DFT results

ωB97X-D3(BJ) run on gaseous RuCpCl(CO)2, name: dicarbonylchloro(cyclopentadienyl)ruthenium finished: length of the shortest bond between central Ru and ligand C = 1.888 angstrom, longest Ru–C distance from the central atom to a ligand = 2.247 angstrom, Ru–Cl distance = 2.368 angstrom, angle between two Ru–C bonds = 92 deg, bond angle ∠(C–Ru–Cl) = 89 deg, C–Ru–Cp(centroid) = 127 deg
PBE0-D3(BJ) run on gas-phase reaction GeMe2(NH2)2 → GeMe2(NH2) + NH2 finished: Ge-N bond length to the leaving ligand in the reactant = 1.848 angstrom, total WMBO to the leaving ligand = 0.85, relaxed force constant of the dissociating bond = 298 N/m, Bader fragment charge of the leaving ligand before dissociation = -0.57 e, electronic dissociation energy with fragments kept at their geometries in the reactant = 371 kJ/mol
LAK with a full core hole on r2SCAN geometries run on InGaZnO₄ in the amorphous phase, O atom (neighbours Zn at 1.86 Å (which has 3 O), In at 2.04 Å (5 O), In at 2.10 Å (5 O); 3.3 Å from the defect) at an O vacancy (charge +2; the missing O was bonded to 2 In and 1 Ga; nearest metals In at 2.3 Å, Ga at 2.9 Å, In at 3.0 Å, Ga at 3.7 Å and Ga at 3.8 Å), 1 eV broadening, energy scale calibrated to ZnO's measured peak (remark: not checked against measurements; a learned potential made the glass) finished: O K-edge XANES peak height (absolute cross section, peak 1 of 3) = 0.85 Mb, σ_peak (O K-edge, 2nd of 3 peaks) = 0.75 Mb, O K-edge XANES peak cross-section (peak 3 of 3) = 0.73 Mb
r2SCAN ΔSCF on r2SCAN+rVV10 geometries run on dried amorphous SiO2, with strained, exposed Si and 1.4 free OH per nm², C atom (in C2H5; bonded to 3 H and C) of reacted AlEt3 (split into C4H10Al (on O) and C2H5 (on Si)), coverage 0.69 per nm² (remark: its lab check passed, but had no case like this; one small patch, and a learned potential made the glass; the surface is metastable, as it has a lower form; other products may be lower) finished: C 1s core ionization energy (relative to the vacuum level of the surface with no adsorbate, calibrated using one experimental peak) = 290.63 eV
ωB97M-V//ωB97X-D3(BJ) run on gas-phase electron-impact dissociative ionization ReO₂F + e⁻ → F⁺ + ReO₂ + 2e⁻ (remark: not checked against measurements) finished: 0 K thermochemical limit for the reaction = 23.49 eV
PBEsol run on anatase polymorph of TiO₂ with 1 O-site vacancy and substitution of 2 Ti by Nd per 16 formula units, lowest arrangement found, stress-free (remark: the same calculation in r2SCAN+rVV10 missed its lab check; the rutile cell is partly reconstructed; the rutile cell can't hold a distortion that may lower it; these methods wrongly put other TiO2 phases below rutile) finished: energy with the rutile phase taken as zero = -56.2 meV per formula unit
LDA on rescaled PBEsol geometries run on molybdenum (501) (space group Im3̄m), unreconstructed, vicinal to (100) (remark: not checked against measurements) finished: vacuum work function = 4.2 eV; vs lab value: Mo (bcc, Im-3m): work function 4.4 eV (polycrystal)
r²SCAN run on Ga-Zn-O in the amorphous phase (Ga:Zn at. ratio 1:1), O vacancy (charge +2) (remark: not checked against measurements; a learned potential made the glass; without the cell's charged background, about 0.2 eV higher per unit of positive charge; with the core hole its sign may differ; some sites include a lasting rearrangement of the glass) finished: initial-state ΔEB(O 1s) (mean for the defect's O neighbors within 4 Å, referenced to the same atoms in the defect-free cell, averaged over 8 sites) = 0.27 eV, initial-state O 1s core-level shift (CLS) in binding energy, averaged over O within a 4 Å radius of the defect versus the same atoms in the pristine host, lowest among 8 defect sites = 0.09 eV, defect-induced change in the average initial-state 1s binding energy of the same oxygen atoms within 4 Å of the defect (maximum across 8 sites) = 0.57 eV
DD-PBE0 on HSE06 geometries run on diamond cubic silicon, Asᵢ, charge 0, spin 1/2, about Cs symmetry, nucleus: Si with 1 As at 2.27 Å and 3 Si at 2.28 to 2.37 Å, 2.27 Å from the atom with the most spin (remark: the isotropic part lacks core polarization) finished: isotropic hyperfine constant a(²⁹Si) = 2.18 MHz, axial spin-dipolar term b of the ²⁹Si A-tensor (A∥ = a_iso + 2b) = -9.96 MHz
transition-state theory with Eckart tunneling on r2SCAN-D4//ωB97X-D3(BJ) run on gas-phase reaction MoCl5 + SiF(OH)(OSiH3)2 → Mo(OSiF(OSiH3)2)Cl4 + HCl, second reactant: a molecular model of a silanol beside a fluoride; surface modeled: silica (remark: not checked against measurements) finished: log10 k_HPL at 100 °C (k in cm³/molecule/s) = -17.6, log10 k_HPL at 200 °C (k in cm³/molecule/s) = -17.5, log10 k_HPL at 300 °C (k in cm³/molecule/s) = -17.4, log10 k_HPL at 400 °C (k in cm³/molecule/s) = -17.3
HSE06 on r2SCAN+rVV10 geometries run on 4L MoSe₂ (AbA BaB AcA CaC), sites lettered from the bottom, anions in capitals (remark: not checked against measurements) finished: difference in mean electrostatic potential at the atomic sites (layer 2 minus layer 1, counted from the bottom) = 7.3 mV, difference in mean electrostatic potential at the atomic sites (layer 3 minus layer 2, counted from the bottom) = -46.4 mV, difference in mean electrostatic potential at the atomic sites (layer 4 minus layer 3, counted from the bottom) = -8.7 mV
ωB97M-V//ωB97X-D3(BJ) run on gaseous InMe2(NHMe2), name: (dimethylamine)dimethylindium (remark: not checked against measurements) finished: EA_ad (anion is a loosely bound fragment complex) = 0.83 eV
transition-state theory on ωB97M-V//r2SCAN+rVV10 run on a-Al₂O₃ (7.2 OH/nm²), reaction CoCp(CO)2 → Co(CO)2* + C5H5* (CoCp(CO)2 = dicarbonyl(cyclopentadienyl)cobalt), 1.11 nm² cell, gas at 10 Pa (remark: r2SCAN+rVV10 missed its lab check on sticking probabilities; a higher saddle may lie on the way; includes a surface proton's move; one patch of a glass that a learned potential made; other bonds change too; the saddle covers only part of the step; the slab has a lower form; with estimated vibrations) finished: log10 of the rate constant from the adsorbed state in s⁻¹ at 250 °C = -6.2
r2SCAN+rVV10 run on wurtzite GaN with 16.7% Lu on the cation sublattice, (0001) film at +2% biaxial strain, one quasi-random Ga40Lu8N48 cell, single domain (remark: not checked against measurements) finished: stiffness coefficient C11 = 278 GPa, stiffness coefficient C12 = 115 GPa, stiffness coefficient C13 = 107 GPa, stiffness coefficient C33 = 261 GPa, stiffness coefficient C44 = 88 GPa
LDA on r2SCAN+rVV10 geometries run on freestanding (101)-oriented HfO₂ thin film 8 cation layers thick, cut from the ferroelectric orthorhombic Pca2_1 phase, polar axis c, with 2 × (O replaced by 2 F) on each face per 36 Å² cell (remark: not checked against measurements) finished: parent-crystal ΔE vs. bulk monoclinic (P21/c) = 48.6 meV per cation
r²SCAN run on molybdenum phosphide (space group P6̄m2), Al diffusing by the vacancy mechanism, on Mo's site, paired with a vacancy of Mo (remark: a structure wasn't relaxed in its final electronic state) finished: Q_Bader(Al), lowest-energy state = 2.12 e, μ(Al) in the lowest-energy state = 0.0 Bohr magnetons, relaxation volume in the lowest-energy state = 0.5 Å³, shortest Al-P distance in the lowest-energy state = 2.50 angstrom, shortest Al-Mo distance in the lowest-energy state = 3.13 angstrom
HISS run on V_Ga decorated with H near the a-SiO₂/a-InGaZnO₄ interface, 2.6 Å into the amorphous InGaZnO4 from interface 1 (remark: one site in one model; includes a wider rearrangement of the stack; the same calculation in HSE06 missed its lab check) finished: ε(+3/+2) − E_VBM, a-InGaZnO₄ = 1.16 eV, ε(+2/+1) − E_VBM, a-InGaZnO₄ = 1.61 eV, ε(0/-2) − E_VBM, a-InGaZnO₄ = 1.92 eV
RPBE//r2SCAN+rVV10 run on H-covered 4H-SiC(11-20), reaction H* + H* → H2(g) (recombinative desorption) at two bonded surface atoms (Si-H and C-H), 1.07 nm² cell (remark: r2SCAN+rVV10 missed its lab check on barriers) finished: forward activation energy = 3.35 eV, reverse reaction barrier relative to the adsorbed product state = 0.68 eV
r2SCAN-D4//PBE0-D3(BJ) run on the gas-phase reaction Al(acac)(CH3)2 → Al(CH3)2 + acac, acac: acetylacetonate (remark: not checked against measurements) finished: reaction enthalpy at 298 K = 562.4 kJ/mol
RPBE on r2SCAN+rVV10 geometries run on one Sr atom on a free-standing h-BN monolayer with a four-atom vacancy (one N atom plus its three nearest neighbors removed) (remark: not checked against measurements; leaving the opening costs more) finished: ΔE‡ for passage through the sheet, relative to the landing site = 0.00 eV, Eb for penetration through the sheet, from the most stable site = 0.07 eV
LAK on r2SCAN geometries run on In-Ga-O in the amorphous phase (In:Ga at. ratio 1:5), O atom (bonded to 3 Ga; 3.42 Å from the defect) at interstitial H (charge -1; as a hydroxyl; nearest metals Ga at 2.6 Å, Ga at 2.6 Å, Ga at 2.7 Å, Ga at 2.8 Å and Ga at 2.8 Å) (remark: such values missed their lab check; a learned potential made the glass; metals trap two of the electrons, and in HSE06 such forms are almost never as stable as charge +1; includes a lasting rearrangement of the glass) finished: ¹⁷O C_Q = 4.31 MHz
HSE06 (partly with r2SCAN force constants) + T-matrix and Boltzmann transport run on c-indium oxide, Ag_{In}, C2-symmetric In site, neutral (remark: the same calculation in r2SCAN missed its lab check; the change in the bonds probably reaches beyond the atoms calculated) finished: concentration of defects at which the phonon thermal conductivity at 300 K falls by 10% = 2.5e+20 per cm³
DD-RSH-CAM run on cristobalite-like germanium diselenide (space group I4̄2d), N_{Se} finished: nearest-neighbor N-Ge distance (charge state -1) = 1.76 angstrom, off-center distance of the N dopant, charge state -1 = 0.50 angstrom
transition-state theory with Eckart tunneling on ωB97M-V//ωB97X-D3(BJ) run on the gas-phase silylation Co(tmeda)Cl2 + SiH4 → Co(tmeda)(SiH3)Cl + HCl, tmeda: tetramethylethylenediamine (remark: not checked against measurements) finished: log10 of the reaction efficiency k/k_coll at 100 °C in the high-pressure limit = -26.8, log10 of the reaction efficiency k/k_coll at 200 °C in the high-pressure limit = -22.0, log10 of the reaction efficiency k/k_coll at 300 °C in the high-pressure limit = -18.8, log10 of the reaction efficiency k/k_coll at 400 °C in the high-pressure limit = -16.5
r2SCAN with HSE06 band edges run on cubic SrTiO3 (space group Pm-3m), interstitial Cr (remark: a lower state may be missing; a charge may not be stable) finished: ZPL energy for hole capture by the +3 charge state = 1.74 eV, relaxation energy for hole capture in charge state +3 = 0.64 eV, average phonon energy for hole capture in charge state +3 = 58 meV, ΔEb (classical, nonradiative hole capture, q = +3) = 0.48 eV, free-to-bound emission linewidth at 300 K (hole capture in charge state +3) = 0.50 eV
scalar-relativistic CCSD(T) run on isolated neutral K–Cd diatomic system, lowest electronic state found, head-on collision, by centre-of-mass energy (remark: not checked against measurements) finished: turning-point distance for a collision energy of 1000 eV = 0.592 angstrom, turning-point distance for a collision energy of 3000 eV = 0.4008 angstrom
r2SCAN with HSE06 band edges run on zinc-blende Ge₀.₅Si₀.₅ (space group F4̄3m), Br_{Ge} (remark: a charge may not be stable; a lower state may be missing) finished: E(+/2+) - E_VBM = 0.15 eV, E_CBM - E(+/2+) = 0.94 eV
r²SCAN run on Ga₂O₃ in the amorphous phase, O atom (neighbours Ga at 1.86 Å (which has 4 O), Ga at 1.88 Å (4 O), Ga at 1.92 Å (2 O); 2.72 Å from the defect) at an O vacancy holding one H (charge 0; as H on metal; the missing O was bonded to 2 Ga; nearest metals Ga at 1.2 Å, Ga at 2.2 Å, Ga at 3.2 Å, Ga at 3.5 Å and Ga at 3.5 Å) (remark: a learned potential made the glass; this form is never the stable one in HSE06) finished: atomic s spin population ρs in the PAW sphere = 0.006 electrons, p-projected spin density integrated over the atomic PAW sphere = 0.022 electrons
HSE06 run on rhombohedral aluminum fluoride, C_{Al} finished: nearest-neighbor C-F distance (charge state +1) = 1.29 angstrom, off-center distance of the C dopant, charge state +1 = 0.63 angstrom, nearest-neighbor C-F distance (charge state 0) = 1.33 angstrom, off-center distance of the C dopant, charge state 0 = 0.55 angstrom, nearest-neighbor C-F distance (charge state -1) = 1.40 angstrom, off-center distance of the C dopant, charge state -1 = 1.75 angstrom
vdW-DF2 run on C₂F₄ adsorbed on the bare (111) facet of Cu, coverage 1.14 per nm², intact finished: shortest C(adsorbate)-Cu(surface) bond length = 2.04 angstrom
ωB97M-V//ωB97X-D3(BJ) run on gas-phase DEA reaction Si(SiH₃)Cl₂ + e⁻ → Si(SiH₃)Cl⁻ + Cl (remark: not checked against measurements) finished: 0 K thermochemical limit for the reaction = 1.91 eV
B3LYP-D4/C-PCM run on the third transition state in the aqueous cleavage of the Si-Si bond of SiH2(OH)-Si(SiH3)2GeH3 (a cluster model of SiGe) by F⁻, 3 further explicit waters, etchant at 1 mol/L, associative path; at this point: H transfer finished: length of the Si–Si bond to the leaving group = 4.118 angstrom, absolute value of the imaginary frequency = 1190 cm-1